{"formula": "tetragonal intermetallic Hf2AgZn2", "sg": "#127", "xc": "PBEsol", "bulk modulus [GPa]": 128}
{"formula": "Fe2Co3PdPt", "sg": "Cm", "xc": "PBEsol", "bulk modulus [GPa]": 223}
{"formula": "hexagonal intermetallic Ba2LaAg6", "sg": "#191", "xc": "PBEsol", "bulk modulus [GPa]": 45}
{"formula": "Mg6STe3Se2", "sg": "C2/m", "xc": "HSE06", "bulk modulus [GPa]": 56}
{"formula": "trigonal intermetallic Ni2CuIn2", "sg": "#164", "xc": "SevenNet-0 (machine-learned potential)", "bulk modulus [GPa]": 121}
{"formula": "Mn3CoNi4Al8", "sg": "I4/mmm", "xc": "MACE-MPA-0 (machine-learned potential)", "bulk modulus [GPa]": 136}
{"formula": "Be8Hf3Zr", "sg": "Fmmm", "xc": "PBEsol", "bulk modulus [GPa]": 129}
{"formula": "tetragonal RbSrSb (rubidium strontium antimonide)", "sg": "#129", "xc": "HSE06", "bulk modulus [GPa]": 16}
{"formula": "rhombohedral K2HF", "sg": "#166", "xc": "PBEsol", "bulk modulus [GPa]": 22}
{"formula": "orthorhombic CuAg3O4 (copper silver oxide)", "sg": "#69", "xc": "r²SCAN", "bulk modulus [GPa]": 122}
{"formula": "TaNbWMo3", "sg": "P21/m", "xc": "PBEsol", "bulk modulus [GPa]": 258}
{"formula": "orthorhombic intermetallic Ba2Au5Ag5", "sg": "#47", "xc": "MACE-MPA-0 (machine-learned potential)", "bulk modulus [GPa]": 63}